First-principles data

a short-circuited W(110)/ZrO₂(001)/W(110) capacitor with a polar Pca2_1 film (8 cation planes thick, bcc W strained to fit the film, abrupt single-domain model, polarization counted from cubic fluorite, with 1/2 O added and 1/2 H added for each outermost cation at its top interface, polarized away from the top interface) was studied in PBEsol on r2SCAN+rVV10 geometries (remark: not checked against measurements), where its out-of-plane internal field E_int in the film (positive if parallel to the polarization) equals 2.5 MV/cm.